Computed values

Y in place of Hf at the 180° domain wall on (010) in polar orthorhombic (Pca21) HfO2, with the tetragonal pattern reversed and the polar layers in register, which is locally Pbca, at -2% biaxial strain across the polar axis, charge -1, defect at (0, 0, 0) of the non-polar parent's cell, one defect per 52 Å² of wall, wall moving with oxygen crossing the cation plane by PBEsol on r²SCAN+rVV10 geometries (remark: not checked against measurements; uncorrected for its images' field, which can attract the wall) → energy barrier for the domain wall to step through the defect in the easier direction 0.801 eV, energy barrier for the DW to step through the point defect, hard direction of motion 0.862 eV, overall activation energy for the domain wall to cross the defect, easier direction 0.829 eV, overall energy barrier for the domain wall to pass the defect, harder direction 0.862 eV